Computed values

1. a-SiO₂ (4.1 OH/nm²), reaction O-H* + CoCp2 → O-Co(C5H5)* + CpH (CoCp2 = bis(cyclopentadienyl)cobalt) at a full inhibitor layer of acetic acid (bound by AcOH + OH* → C2H3O2* + H2O; 3.4 per nm²), 1.45 nm² supercell: r²SCAN+rVV10 (remark: an unconfirmed saddle; one patch of a glass that a learned potential made; the slab has a lower form) reacting H-C distance at the transition state 1.31 Å, reacting Co-O distance at the transition state 3.84 Å, reacting O-H distance at the transition state 1.37 Å, reacting Co-C distance at the transition state, shortest of 5 2.02 Å, reacting cobalt–carbon distance at the transition state, longest of 5 2.24 Å
2. a-HfO₂ (6.7 OH/nm²), reaction O-H* + HfCp2Me2 → O-Hf(C5H5)2Me* + CH4 (HfCp2Me2 = bis(cyclopentadienyl)dimethylhafnium) at a full inhibitor layer of acetylacetone (enol) (bound by Hacac + OH* → C5H7O2* + H2O; 3.3 per nm²), 1.19 nm² supercell: r²SCAN+rVV10 (remark: a surface atom is drawn up, over an unknown barrier; an unconfirmed saddle; one patch of a glass that a learned potential made) reacting H-C distance at the transition state 1.43 Å, reacting Hf-O distance at the transition state 2.24 Å, reacting O-H distance at the transition state 1.16 Å, reacting Hf-C distance at the transition state 2.61 Å
3. a-Al₂O₃ (7.2 OH/nm²), reaction O-H* + AlMe3 → O-AlMe2* + CH4 (AlMe3 = trimethylaluminium) at a full inhibitor layer of bis(dimethylamino)dimethylsilane (bound by SiMe2(NMe2)2 + H* → SiC4H12N* + C2H7N; 1.8 per nm²), 1.11 nm² supercell: r²SCAN+rVV10 (remark: one patch of a glass that a learned potential made; the slab has a lower form) reacting H-C distance at the transition state 1.58 Å, reacting Al-O distance at the transition state 1.87 Å, reacting O-H distance at the transition state 1.09 Å, reacting Al-C distance at the transition state 2.23 Å
4. a-Ta₂O₅ (4.7 OH/nm²), reaction O-H* + Ru(tmm)(CO)3 → O-Ru(CO)3(tmm·H)* (Ru(tmm)(CO)3 = tricarbonyl(trimethylenemethane)ruthenium) at a full inhibitor layer of butanethiol (bound by BuSH + OH* → C4H9S* + H2O; 3.1 per nm²), 1.27 nm² supercell: r²SCAN+rVV10 (remark: one patch of a glass that a learned potential made; the slab has a lower form) reacting H-C distance at the transition state 1.24 Å, reacting Ru-O distance at the transition state 3.03 Å, reacting O-H distance at the transition state 1.52 Å, reacting Ru-C distance at the transition state 2.47 Å
5. a-Si₃N₄ with 4.3 NH₂/nm² and 4.3 NH/nm², reaction N-H* + Ru(dmpd)2 → N-Ru(dmpd)* + Hdmpd (Ru(dmpd)2 = bis(2,4-dimethylpentadienyl)ruthenium) at a full inhibitor layer of acetic acid (bound by AcOH + NH2* → C2H3O2* + NH3; 4.3 per nm²), 1.16 nm² supercell: r²SCAN+rVV10 (remark: a spectator ligand has slipped on or left its metal; one patch of a glass that a learned potential made; the slab has a lower form) reacting H-C distance at the transition state 1.38 Å, reacting Ru-N distance at the transition state 2.32 Å, reacting N-H distance at the transition state 1.51 Å, reacting Ru-C distance at the transition state, shortest of 5 2.09 Å, reacting ruthenium–carbon distance at the transition state, longest of 5 2.27 Å